First-principles data

Calculations on an Ir_Al center in aluminium nitride (AlN) (charge -1, spin 3/2, about C3v symmetry, nucleus: Al with 4 N at 1.89 Å, 5.12 Å from the atom with the most spin) with DD-PBE0 on HSE06 geometries yield a ²⁷Al CQ of 0.81 MHz and a local spin population from Voronoi analysis of 0.004 electrons.
Calculations on the (Ca_Al + Si_Al) complex in sapphire (aluminum(III) oxide) (charge +1, spin 1/2, about C1 symmetry, nucleus: Al with 6 O at 1.80 to 2.01 Å, 2.0 Å from the atom with the most spin) with HSE06 yield a ²⁷Al CQ of -4.43 MHz, an electric field gradient asymmetry parameter of 0.68, a local spin population from Voronoi analysis of -0.007 electrons, a net s-electron spin within the atom's projector augmented-wave sphere of -0.002 electrons, a p-orbital spin population in the atom's PAW sphere of -0.003 electrons and an integrated d spin density inside the atomic PAW sphere of -0.002 electrons.